Crystal & System & Method & Remark & ¹⁷O QCC (C_Q) [MHz] \\
\hline
a-InGaZnO$_4$ (cooling rate 270 K/ps) & O atom (bonded to 1 In, 1 Ga and 2 Zn at 1.88 to 2.45 Å), undefected host, quenched structure no. 1 & HSE06 on r2SCAN geometries & such values missed their lab check; a learned potential made the glass & 5.67 \\
amorphous-phase In$_2$O$_3$ & O atom (bonded to 4 In at 2.07 to 2.31 Å), undefected host, quenched structure no. 2 & HSE06 on r2SCAN geometries & such values missed their lab check; a learned potential made the glass & -3.01 \\